Calculated properties

Crystal	System	Theory	Remark	Position of the 0/-2 charge transition level relative to the valence-band maximum of 4H-SiC [eV]
an O vacancy near the interface of SiO2 on 4H-SiC(11-20)	2.0 Å into the amorphous SiO2 from interface 1, at a site bonded to 2 Si	HISS	one site in one model; the defect moves or rebonds away from this site; a nearby site is lower; a lower state of another sort isn't counted; not converged with the cell's size; the same calculation in HSE06 missed its lab check	3.04